Computed values

HfS4Se4Ti2Zr (C2/m)
functional: rVV10
remark: doubtful: the cell and its end members may not have kept one structure
excess enthalpy over a mechanical mixture of P2/m ZrTiS2Se2 and P2/m HfTiS2Se2: 0.142 meV per atom